At the LAK on r2SCAN+rVV10 geometries level, 2H-MoTe2 (P63/mmc) with Sb on 2.08% of the Te sites (5.4×10²⁰ cm⁻³) (bulk layered crystal, periodic array of neutral dopants, at the undoped r2SCAN+rVV10 lattice, no spin-orbit coupling) (remark: the same calculation in HSE06 missed its lab check) shows an optical effective mass of the undoped host at the same hole concentration in the rigid-band approximation of 1.18 m₀ and an unscreened intraband plasma energy ħω_p of the dopant-free host with the Fermi level rigidly shifted to the same hole density of 0.794 eV.

According to r2SCAN+rVV10, the reaction O-AlMe2* + AcOH → O-AlMe(OAc)* + CH4 (co-reactant's ligand exchange; following O-H* + AlMe3 → O-AlMe2* + CH4; the grafted Al is bonded to one O and one OH of the surface) on hydroxylated α-cristobalite SiO2(101) (single silanols, 4.9 OH/nm²) (computational cell spanning 1.63 nm^2) has a vacuum-referenced highest occupied level of the reacted slab once any volatile product has desorbed of -7.07 eV, an E_LUMO − E_vac of the slab after reaction, with any gaseous byproduct removed of -1.61 eV and a Δμ⊥ per cell after the step vs. the surface before it (positive outward, any gas product removed) of 0.26 e Å.

At the r2SCAN on HSE06 geometries level, Al on Hf's site next to N on O's site in HfO2 [Pca21] (charge +1, spin 1/2, on the O site with 3 Hf at a mean 2.10 Å, about C1 symmetry, nucleus: Al with 4 O at 1.81 to 2.02 Å and 1 N at 1.93 Å, part of the defect, 1.93 Å from the atom with the most spin) (remark: the electron may be partly the host's own; the isotropic part lacks core polarization) shows a ²⁷Al isotropic hyperfine coupling constant of -36.1 MHz and an axial part b of the aluminum-27 hyperfine interaction (A∥ = A_iso + 2b) of 0.66 MHz.

At the r2SCAN+rVV10 level, polar Pca2₁ HfO2 containing Tm on 6.25% of cation sites together with compensating O-site vacancies on 1.56% of O sites (zero external stress, random alloy modelled by one Hf30Tm2O63 SQS) shows a Z*(Tm), mean of 3.89 e, a Z*(Hf), mean of 5.17 e and a Z*(O), mean of -2.59 e.

At the HSE06 hybrid DFT level, an arsenic substitutional on oxygen in α-quartz GeO2 (remark: the host's gap may be too narrow; not checked against measurements) shows a (0/1-) acceptor level below the conduction band of 1.09 eV.

According to HSE06-D3//r2SCAN+rVV10, MoO2Cl2 on GaN(10-10) with each top-layer Ga capped by one F and each top-layer N by one H (1.01 intact molecules per nm²) (remark: not checked against measurements; at best metastable, as a reacted form is lower in r2SCAN+rVV10) has an E_slab+ads − E_slab − E_ads,free of -1.16 eV.

At the HSE06 ΔSCF on r2SCAN geometries level, an In atom (with a share of the trapped electrons; neighbours O at 2.08, 2.10, 2.12 and 2.22 Å; nearest metal In at 2.99 Å; 1.99 Å from the defect) at an O vacancy with one H 2.5 Å away (charge -1; as H on metal; the missing O was bonded to 4 In; the metals nearest to the vacant site are In at 1.9 Å, In at 2.0 Å, In at 2.0 Å, In at 2.4 Å and In at 3.7 Å) in amorphous phase of In-Ga-Zn-O with 4:1:1 cation stoichiometry (remark: not checked against measurements; a learned potential made the glass; the structure isn't a minimum in HSE06; it may ionize in a larger cell; metals trap two of the electrons, and in HSE06 such forms are almost never as stable as charge +1; includes a lasting rearrangement of the glass; without the cell's charged background, about 0.2 eV higher per unit of positive charge) shows an In 3d core-level binding energy shift relative to the In average in the defect-free film of -0.49 eV.

According to HSE06 + one-dimensional multiphonon theory, Os on Mg's site in MgO [Fm-3m] (net spin 0 μB at charge 0 and 1 μB at charge -1) (remark: from an extrapolated curve; such values missed their lab check badly, and real capture can be far faster) has a σn(T = 300 K) for direct multiphonon capture of an electron at a defect of charge 0 of 5.9e-21 cm², a σn(T = 150 K) for direct multiphonon capture of an electron at a defect of charge 0 of 4.8e-24 cm², a σn(T = 450 K) for direct multiphonon capture of an electron at a defect of charge 0 of 2.9e-19 cm², a direct multiphonon rate coefficient for electron capture at T = 300 K into the defect with initial charge q = 0 of 1.2e-13 cm³/s and an activation energy of the electron capture cross-section near 300 K, charge state 0 of 0.27 eV.

At the r2SCAN+rVV10 on rev-vdW-DF2 geometries level, an ordered monolayer of the phosphonic acid C4H11O3P (R-PO(OH)2 → RPO3H* + H*, R = butyl, H* on a surface anion) on clean AlN(10-10) surface (packing density 4.32 molecules/nm², 2 per supercell) (remark: this kind of calculation missed its lab check; such changes were mostly too negative; protons moved, so the layer isn't quite the equation's product; the molecules pull a cation off the surface, and may etch it) shows a coating-induced vacuum level shift without band bending of -0.68 eV.

At the binary-encounter-Bethe (BEB) theory on G0W0 levels//ωB97X-D3(BJ) level, gaseous Y(OEt)3 (name: triethoxoyttrium) (remark: not checked against measurements) shows an electron-impact total ionization cross section (TICS) at 70 eV of 28.4 Å², an electron-impact total ionization cross section (TICS) at 100 eV of 28.0 Å², an electron-impact total ionization cross section (TICS) at 200 eV of 22.6 Å², an electron-impact total ionization cross section (TICS) at 500 eV of 13.4 Å² and an electron-impact total ionization cross section (TICS) at 1000 eV of 8.16 Å².

At the PBEsol on HSE06 geometries level, an oxygen self-interstitial neighboring a niobium substitutional on zirconium in monoclinic ZrO2 [P21/c] (charge 0, spin 1/2, about C1 symmetry, nucleus: Nb with 7 O at 1.92 to 2.39 Å, part of the defect, 3.72 Å from the atom with the most spin) (remark: transition-metal guests' couplings missed their lab check; this charge is never the stable one) shows an A_iso(⁹³Nb) of 0.12 MHz and a dipolar ⁹³Nb hyperfine coupling T (A∥ = A_iso + 2T) of 0.41 MHz.

At the ωB97X-D3(BJ) level, TaCl5 + Ga(CH3)3 → Ta(CH3)Cl4 + Ga(CH3)2Cl (gas-phase ligand exchange) shows a distance between the newly bonded Ta and C atoms in the first product of 2.13 angstrom, a first-product Mayer bond order for the newly created Ta–C bond of 1.11, a Hirshfeld charge of Ta in the first product of 0.63 e, a distance between the newly bonded Ga and Cl atoms in the second product of 2.17 angstrom, a Mayer bond index for the Ga-Cl bond formed in the second product of 1.04 and a Hirshfeld charge at the Ga center of the second product of 0.53 e.

At the RPBE//rev-vdW-DF2 level, Ni(cyclo[C(CHCH3)CHCHCHCH])(EtCp) adsorbed on Al-terminated NiAl(100) (remark: the same calculation in rev-vdW-DF2 missed its lab check; a bond is so stretched that an adsorbate may be little more than its pieces) shows an energy of formation from Ni(s), CH4(g) and H2(g) of 14.54 eV.

According to RPBE at r2SCAN's lattice, P on Si's site next to Ti on Si's site in β-Si3N4 [P63/m] (charge -2, C1 symmetry) has a shortest P–N bond length at the defect of 1.670 angstrom.

According to r2SCAN+rVV10 with HSE06 band edges, Li on Hf's site in 1T-HfS2 [P-3m1] (remark: a charge may not be stable) has a (1+/1-) transition level above the valence band of 0.19 eV and a (1+/1-) transition level below the conduction band of 1.67 eV.

At the r2SCAN meta-GGA level, a Ga atom (bonded to 4 O at 1.87 to 1.94 Å) in amorphous gallium zinc oxide with an atomic Ga:Zn ratio of 2:1 (pristine, quenched model 6) (remark: such values missed their lab check; a learned potential made the glass) shows a NQCC C_Q for Ga-71 of 29.9 MHz and a η (EFG) of 0.41.

At the r2SCAN-D4//ωB97X-D3(BJ) level, the protolysis reaction NbI5(g) + HN(CH3)2(g) → Nb(N(CH3)2)I4(g) + HI(g) (remark: the same calculation in ωB97M-V missed its lab check on activation energies; one step's saddle wasn't found in DFT) shows a ΔHTS (298 K, singlet, step 2 of 2, vs. separated reactants) of -0.7 kJ mol⁻¹.

According to HISS, interstitial oxygen near the interface between amorphous ZrO2 and the underlying amorphous SiO2 (within amorphous ZrO2, 0.6 Å off interface 1, attached to 2 O in charge state q = +2, to 2 Si and 1 Zr in charge state q = -2, electron chemical potential at the VBM of a-ZrO2, O2 molecules as reference) (remark: one site in one model; includes a wider rearrangement of the stack; the defect moves or rebonds away from this site; not converged with the cell's size; its depth differs with its charge; not checked against measurements) has a defect formation energy in charge state -1 of 3.68 eV.

At the r2SCAN+rVV10 level, the reaction AlMe3 → AlMe2* + Me* (dissociative adsorption) on clean InAs(110) (1.57 nm² simulation cell) shows a Bader charge of reacting In (TS) of 0.92 e, a Bader charge of reacting As (TS) of -1.26 e, a Bader charge of reacting Al (TS) of 2.29 e and a Bader charge of reacting C (TS) of -0.45 e.

According to r2SCAN meta-GGA, an O atom (bonded to 1 In and 3 Zn; 3.28 Å from the defect) (the lower in coupling of 2 such) at an O vacancy with one H 3.7 Å away (charge -1; as H on metal; the missing O was bonded to 4 Zn; the metals nearest to the vacant site are Zn at 1.3 Å, Zn at 1.7 Å, Zn at 1.7 Å, Zn at 2.8 Å and In at 3.3 Å) in amorphous indium zinc oxide with an atomic In:Zn ratio of 1:3 (remark: such values missed their lab check; a learned potential made the glass; it may ionize in a larger cell; metals trap two of the electrons, and in HSE06 such forms are almost never as stable as charge +1; includes a lasting rearrangement of the glass) has an electric quadrupole coupling constant C_Q of the O-17 nucleus of -2.87 MHz and a η (EFG) of 0.66.

At the HSE06 hybrid DFT level, a lithium substitutional on gallium neighboring an indium substitutional on gallium in beta-Ga2O3 (charge -1, spin 1/2, on the Ga site with 4 O at a mean 1.84 Å and the Ga site with 6 O at a mean 2.00 Å, about C1 symmetry, nucleus: Ga with 4 O at 1.78 to 1.88 Å, 3.23 Å from the atom with the most spin) (remark: the isotropic part lacks core polarization) shows a ⁶⁹Ga A-tensor eigenvalue of least magnitude of -6.80 MHz, a middle principal value of A(⁶⁹Ga) by magnitude of -8.01 MHz and a largest-magnitude principal value of the ⁶⁹Ga hyperfine tensor of -8.31 MHz.

According to r2SCAN meta-GGA, an O atom (bonded to 2 Ga and 1 Zn; 3.27 Å from the defect) at an O vacancy (charge 0; the missing O was bonded to 1 Ga and 2 Zn; nearest metals Ga at 1.4 Å, Zn at 1.5 Å, Zn at 1.8 Å, Ga at 3.3 Å and Ga at 3.4 Å) in amorphous Ga-Zn oxide (Ga:Zn = 1:1) (remark: such values missed their lab check; a learned potential made the glass) has an electric quadrupole coupling constant C_Q of the O-17 nucleus of 4.91 MHz and a η (EFG) of 0.41.

According to HSE06 on r2SCAN+rVV10 geometries, Ti-site co-substituted α-PbO2-type TiO2 (3 Sb + 1 Li, 16-f.u. cell) (fully optimized lattice, most stable atomic arrangement found) (remark: the same calculation in r2SCAN+rVV10 missed its lab check; the rutile cell can't hold a distortion that may lower it; these methods wrongly put other TiO2 phases below rutile; the α-PbO2-type cell's phonons weren't tested) has a relative energy (rutile = 0) of 18.8 meV per formula unit.

According to HSE06 on r2SCAN geometries, an extra Mn atom in amorphous Si2N2O (Fermi level at mid-gap) (remark: not checked against measurements; a learned potential made the glass; no lower charge was tried; the guest binds to a flaw of the glass in some cells) has a most stable charge state of 0.00 e.